{"compound": "GaZnAu6", "space_group": "No. 187", "method": "HSE06", "density of states within about 0.2 eV of the Fermi energy [states/eV per atom]": 0.221}
{"compound": "L12 Pd3Ti", "method": "r2SCAN", "density of states within about 0.2 eV of the Fermi energy [states/eV per atom]": 0.501, "mean Fermi velocity ⟨v_F⟩ [10⁵ m/s]": 2.273}
{"compound": "Pb2MnPtO6", "space_group": "No. 148", "method": "PBEsol", "density of states within about 0.2 eV of the Fermi energy [states/eV per atom]": 0.233, "spin polarisation of the electronic states near the Fermi level [%]": 64.31, "largest on-site spin moment [μ_B]": 2.827}
{"compound": "KCu4S3", "space_group": "P4/mmm", "method": "r2SCAN", "density of states within about 0.2 eV of the Fermi energy [states/eV per atom]": 0.488}
{"compound": "Pt4Ge", "space_group": "No. 2", "method": "HSE06", "density of states within about 0.2 eV of the Fermi energy [states/eV per atom]": 0.438}
{"compound": "SbPSe", "space_group": "No. 129", "method": "rVV10", "remark": "doubtful", "density of states within about 0.2 eV of the Fermi energy [states/eV per atom]": 0.437}
{"compound": "MnPbNaH6", "space_group": "No. 216", "method": "PBEsol", "density of states within about 0.2 eV of the Fermi energy [states/eV per atom]": 0.362, "spin polarisation of the electronic states near the Fermi level [%]": -100, "largest on-site spin moment [μ_B]": 2.026}
{"compound": "WTa6", "space_group": "No. 12", "system": "+4.5% (010) biaxial strain, out-of-plane dimension fixed", "method": "r2SCAN", "density of states within about 0.2 eV of the Fermi energy [states/eV per atom]": 1.148, "E_strain [meV/atom]": 92.71, "avg. in-plane stress (+ = tension) [GPa]": 16.96}
{"compound": "Ni2PtCo2Mn3", "space_group": "No. 69", "method": "HSE06", "remark": "doubtful: the cell isn't fully relaxed", "density of states within about 0.2 eV of the Fermi energy [states/eV per atom]": 0.290, "spin polarisation of the electronic states near the Fermi level [%]": -28.72, "largest on-site spin moment [μ_B]": 4.124}
{"compound": "PdPt2CoSc4", "space_group": "No. 166", "method": "WC", "density of states within about 0.2 eV of the Fermi energy [states/eV per atom]": 0.617}
{"compound": "Sn2CuNi", "space_group": "No. 11", "method": "HSE12s", "density of states within about 0.2 eV of the Fermi energy [states/eV per atom]": 0.263}
{"compound": "NiCo3", "space_group": "No. 187", "system": "+1% (0001) biaxial strain, out-of-plane dimension fixed", "method": "PBEsol+SOC", "density of states within about 0.2 eV of the Fermi energy [states/eV per atom]": 0.992, "largest on-site spin moment [μ_B]": 1.649, "maximum absolute m_orb over all atomic sites [μ_B]": 0.074}